DFT results

Compound  Functional  Remark  Result
Mg0.125Cd0.125Zn0.75O/Mg0.1875Cd0.125Zn0.6875O on ZnO(10−10)  HSE06+SOC  -  conduction band offset of Mg0.1875Cd0.125Zn0.6875O with respect to Mg0.125Cd0.125Zn0.75O 0.0232 eV; computed band gap Eg of Mg0.125Cd0.125Zn0.75O 2.42 eV; computed band gap Eg of Mg0.1875Cd0.125Zn0.6875O 2.53 eV
Fd-3m YPt2 (100) on a Fm-3m Cu (100) substrate  r2SCAN+rVV10  -  separation work 2.94 J m-2; closest atomic contact across the interface 2.51 Å; work function difference (YPt2 minus Cu) -0.120 eV
C2/m NbAs2 (001) on a C2/c Ta2O5 (100) substrate  r2SCAN+rVV10  -  closest atomic contact across the interface 2.11 Å; interfacial dipole shift -0.597 eV
R3m MoS2 (0001) on a P-4m2 AlInAs2 (112) [zincblende (110)] substrate  r2SCAN+rVV10  -  separation work 0.248 J m-2; closest atomic contact across the interface 3.31 Å; interfacial dipole shift 0.133 eV
monolayer GeSe stacked on monolayer WS2  r2SCAN+rVV10  -  interlayer binding energy per unit area 19.3 meV/Å^2; separation between the two sheets 3.30 Å; dipole-induced potential step at the interface -0.00437 eV
Pnma GeS (100)/Fd-3m C (111) heterostructure  r2SCAN+rVV10 with HSE06 band edges  -  valence band offset of GeS with respect to C -0.157 eV; conduction band offset of GeS with respect to C -3.77 eV
P63/mmc Ta2GaC (0001)/P4/nmm WO3 (001) contact  r2SCAN+rVV10 with HSE06 band edges  this method failed a lab check: a barrier's change between two metals on one substrate  n-type barrier height -1.03 eV; p-type barrier height 2.69 eV
Fm-3m Ir(100) on I41/amd TiO2(112)  r2SCAN+rVV10  -  closest atomic contact across the interface 2.04 Å; interfacial dipole shift 0.155 eV